formula & space group & case & method & result \\
\hline
ZnGeAs₂ & R3m & - & r²SCAN+rVV10 & mean density of states in a window of roughly ±0.2 eV centred on E_F 0.125 states/eV per atom; ΔE relative to I4̄2d 71.78 meV atom⁻¹ \\
Nb₂TaS₂Se₄ & P3m1 & in the TaPt₂S₂Se₄ lattice & HISS+SOC & mean density of states in a window of roughly ±0.2 eV centred on E_F 0.626 states/eV per atom \\